{"compound": "Fe5GaAl4", "space_group": "P4/mmm", "system": "(110) surface, 6.0 Å film", "method": "DFT-PBEsol", "density of states within about 0.2 eV of the Fermi energy [states/eV per atom]": 1.207, "spin polarisation near the Fermi level [%]": -66.04, "maximum atom-resolved spin moment [Bohr magnetons]": 1.853}